First-principles data

With r2SCAN, we obtain for YScAl6 [P-6m2] a ħω_p (intraband, unscreened) of 4.58 eV, a smallest principal value of unscreened ħω_p of 4.14 eV, an energy of the lowest-lying plasmon of 14.97 eV, a solar absorptivity of the opaque material of 39 %, a luminous transmittance of a 10 nm thick film of 15 % and a hyperbolic bandwidth of 0.00 eV.

Calculations on LiAg5Cl8 [I-4] with r2SCAN yield a ħω_p (intraband, unscreened) of 1.80 eV, a smallest principal value of unscreened ħω_p of 1.15 eV, an energy of the lowest-lying plasmon of 1.65 eV, a transparency window width above the plasmon energy of 3.18 eV, a solar absorptivity of the opaque material of 78 % and a luminous transmittance of a 10 nm thick film of 89 %.

Calculations on Y6Rh2Ga [Immm] with r2SCAN yield a ħω_p (intraband, unscreened) of 1.66 eV, a smallest principal value of unscreened ħω_p of 1.49 eV, an energy of the lowest-lying plasmon of 12.26 eV, a −Re(ε)/Im(ε) at a wavelength of 633 nm of 0.06, a solar absorptivity of the opaque material of 44 % and a luminous transmittance of a 10 nm thick film of 24 %.

Calculations on Zr2N [P42/mnm] with r2SCAN yield a ħω_p (intraband, unscreened) of 3.98 eV, a smallest principal value of unscreened ħω_p of 3.17 eV, an energy of the lowest-lying plasmon of 14.61 eV, a solar absorptivity of the opaque material of 49 %, a luminous transmittance of a 10 nm thick film of 32 % and a hyperbolic bandwidth of 0.00 eV.

Calculations on Zr5Rh6In [Immm] with r2SCAN yield a ħω_p (intraband, unscreened) of 3.16 eV, a smallest principal value of unscreened ħω_p of 2.48 eV, an energy of the lowest-lying plasmon of 12.14 eV, a solar absorptivity of the opaque material of 44 %, a luminous transmittance of a 10 nm thick film of 32 % and a hyperbolic bandwidth of 0.00 eV.

Calculations on Ca2TiTaN4 [P2/m] with r2SCAN yield a ħω_p (intraband, unscreened) of 4.24 eV, a smallest principal value of unscreened ħω_p of 3.92 eV, an energy of the lowest-lying plasmon of 1.39 eV, a threshold photon energy ħω_ib for interband absorption of 1.41 eV, a transparency window width above the plasmon energy of 0.02 eV and a solar absorptivity of the opaque material of 60 %.

Calculations on Sc2HfPd [P4/mmm] with r2SCAN yield a ħω_p (intraband, unscreened) of 3.37 eV, a smallest principal value of unscreened ħω_p of 2.20 eV, an energy of the lowest-lying plasmon of 13.07 eV, a −Re(ε)/Im(ε) at a wavelength of 633 nm of 0.60, a solar absorptivity of the opaque material of 39 % and a luminous transmittance of a 10 nm thick film of 34 %.

Calculations on Y3Zn2 [P4/mmm] with r2SCAN yield a ħω_p (intraband, unscreened) of 2.68 eV, a smallest principal value of unscreened ħω_p of 1.68 eV, an energy of the lowest-lying plasmon of 12.56 eV, a solar absorptivity of the opaque material of 46 %, a luminous transmittance of a 10 nm thick film of 29 % and a hyperbolic bandwidth of 0.00 eV.